Calculated properties

We ran HSE06 on r²SCAN geometries on a metal with a share of the trapped electrons at an O vacancy (charge 0) in In-Ga-Zn oxide (amorphous, 2:1:1 metal atomic ratio) (remark: such values missed their lab check, which had only other elements; a learned potential made the glass; some sites may ionize in a larger cell; some sites include a lasting rearrangement of the glass) and found that its mean absolute nuclear quadrupole coupling constant C_Q of indium-115 across 29 sites where that atom is indium is 248 MHz, its ¹¹⁵In quadrupole coupling e²qQ/h (C_Q), smallest magnitude among 29 sites occupied by In is 136 MHz, its maximum magnitude of the ¹¹⁵In quadrupolar coupling constant C_Q over 29 In sites is 433 MHz, its 1σ width of the distribution of indium-115 quadrupolar coupling (C_Q) magnitudes over 29 In sites is 79 MHz, its mean absolute ¹¹⁵In NQCC (C_Q) for the 5 sites with 3 O in the first coordination shell is 287 MHz and its mean absolute ¹¹⁵In NQCC (C_Q) for the 16 sites with 4 O in the first coordination shell is 244 MHz. We ran HSE06 on r²SCAN geometries on a metal with a share of the trapped electrons at interstitial H (charge -1; with two electrons trapped on metals) in In-Ga-Zn oxide (amorphous, 5:1:6 metal atomic ratio) (remark: such values missed their lab check, which had only other elements; a learned potential made the glass; most sites may ionize in a larger cell; some sites aren't minima in HSE06; most sites include a lasting rearrangement of the glass; most sites are probably less stable than at charge +1) and found that its mean absolute nuclear quadrupole coupling constant C_Q of indium-115 across 17 sites where that atom is indium is 325 MHz, its ¹¹⁵In quadrupole coupling e²qQ/h (C_Q), smallest magnitude among 17 sites occupied by In is 175 MHz, its maximum magnitude of the ¹¹⁵In quadrupolar coupling constant C_Q over 17 In sites is 424 MHz, its 1σ width of the distribution of indium-115 quadrupolar coupling (C_Q) magnitudes over 17 In sites is 62 MHz, its mean absolute ¹¹⁵In NQCC (C_Q) for the 9 sites with 3 O in the first coordination shell is 342 MHz and its mean absolute ¹¹⁵In NQCC (C_Q) for the 8 sites with 4 O in the first coordination shell is 306 MHz.